First-principles data

Q: What does r²SCAN give for C on As's site next to Te on As's site in zinc-blende AlAs in F-43m (charge 0, Cs symmetry, local vibrational mode: the 4th highest of 13 found about its light atoms, mostly of atoms other than the defect's C) (remark: further local modes may be missing; may lie within the host's longitudinal optical band)?
A: The ω$_{harm}$ is 417 cm^-1.

Task: estimate the PBEsol ΔSCF on r²SCAN+rVV10 geometries result for a surface O atom (bonded to 2 Hf, and to C of the adsorbate; level with the adsorbate-free surface's top heavy atom) beside intact adsorbed dicobalt hexacarbonyl tert-butylacetylene on bare, unpassivated ($\bar{1}$11) surface of the monoclinic polymorph of HfO$_2$ (areal coverage of 0.76 per square nanometer) (remark: its lab check passed, but had no case like this; at best metastable, as a reacted form is lower).
Answer: O 1s binding energy (referenced to the vacuum level of the adsorbate-free surface, calibrated to one measured line) 536.80 eV and E$_B$(O 1s) − E$_B$(substrate O 1s) 1.14 eV

Task: estimate the PBEsol ΔSCF on r²SCAN+rVV10 geometries result for a Cl atom (bonded to Hf, and to Zn of the surface; one of 3 alike) of intact adsorbed HfCl4 on ZnO(0001) (wurtzite, hydroxylated, 5.6 bridging OH/nm²) (areal coverage of 0.92 per square nanometer) (remark: not checked against measurements; the slab has an unscreened polarization field; a bond of the surface opens).
Answer: Cl 2p3/2 BE shift (reference: Cl attached to Hf in HfCl$_4$ vapor) -3.72 eV

Q: What does LAK on r²SCAN geometries give for a Ga atom (bonded to 4 O; to 5 O without the defect; 2.05 Å from the defect) at an O vacancy (charge 0; the missing O was bonded to 3 Ga; nearest metals Ga at 1.6 Å, Ga at 1.8 Å, Ga at 2.1 Å, Ga at 3.1 Å and Ga at 3.3 Å) in non-crystalline Ga$_2$O$_3$ (remark: such values missed their lab check; a learned potential made the glass)?
A: The ⁷¹Ga quadrupolar coupling constant C_Q is 20.3 MHz.

Q: What does r²SCAN give for one impact of a neutral 25 eV Ar atom on α-quartz SiO$_2$(0001) with 9.7 geminal silanols per nm² plus 5.6 HF per nm² (incident along the normal, aimed at a point 0.1 Å from the highest Si atom, on a line that passes 0.63 Å from O 3.1 Å above the top and 0.63 Å from H 2.6 Å above the top, slab at 0 K, at the moment of the greatest force on the projectile) (remark: not checked against measurements; one trajectory, not a mean)?
A: The P.E. w.r.t. the resting slab and a non-interacting projectile is 7.01 eV.

Q: What does HSE give for near-interface Ga vacancy in a pseudomorphic Al$_{0.25}$Ga$_{0.75}$N/GaN(0001) heterostructure (1.0 Å into the Al$_{0.25}$Ga$_{0.75}$N from interface 2, the N-face (000$\bar{1}$) of GaN against Al$_{0.25}$Ga$_{0.75}$N, site bonded to 4 N) (remark: one site in one model; the defect moves or rebonds away from this site; not converged with the cell's size; this method missed its lab check)?
A: The +4/+3 trap level above the GaN valence band edge is 0.02 eV, the thermodynamic transition level (+4/+3), energy below the conduction band edge of GaN is 3.19 eV, the +4/+3 trap level above the Al$_{0.25}$Ga$_{0.75}$N valence band edge is 0.24 eV, the thermodynamic transition level (+4/+3), energy below the conduction band edge of Al$_{0.25}$Ga$_{0.75}$N is 3.47 eV, the +3/0 trap level above the GaN valence band edge is 0.76 eV and the thermodynamic transition level (+3/0), energy below the conduction band edge of GaN is 2.45 eV.

Task: estimate the harmonic transition-state theory on RPBE//rev-vdW-DF2 result for the conversion of adsorbed Ru(acac)2(CO)$_2$ into adsorbed Ru(CH$_3$C(O)CHC(CH$_2$)O)(acac)(CO)$_2$ plus adsorbed H on Ru(0001) covered beforehand with 13.2 Al per nm² (1.59 nm² cell, acac: acetylacetonate) (remark: the surface itself rearranges; the search may have missed a lower arrangement of the layer; may be too fast, as any rise to the separated fragments isn't counted).
Answer: log10 k$_f$(200 °C) in s⁻¹ 0.3, log10 k$_f$(300 °C) in s⁻¹ 2.6, log10 k$_f$(400 °C) in s⁻¹ 4.3 and log₁₀ of the surface reaction probability per collision from the gas phase at 300 °C -19.6

Q: What does r²SCAN give for yttrium at the coincidence-lattice interface of copper (111) with the (0001) face of β-phase Si$_3$N$_4$ (solute on an Cu site 0.3 Å from the interface, one per 0.50 nm², 9:1 cell match, 0° rotation, Si$_3$N$_4$ strain -0.3% and -0.3%) (remark: not checked against measurements; an idealized interface, with no sites tried inside the Si3N4; the solute relaxes over 1 Å off that site)?
A: The segregation energy relative to a substitutional site in bulk Cu (negative = favorable segregation) is -1.86 eV.